## monoclinic-phase ZrO2 (-111), bare prior to replacing O with 2 Cl (0.8 per square nanometre), recoil ejection of Cl from the surface, momentum imparted along the outward normal to Cl lying 0.16 Å below the uppermost atom and held to the surface by 2 Cl-Zr bonds, 1.33 nm² surface cell at 0 K
r²SCAN results
mean d_Cl-Zr to the surface prior to the kick: 2.64 angstrom
pre-kick Bader charge of the kicked Cl: -0.71 e
average QTAIM charge of the Zr atoms directly bonded to it before the impulse: 2.62 e